Computed values

delta′-LiAl3 (Pm-3m); vdW-DF-cx; formation energy per atom: -0.10 eV per atom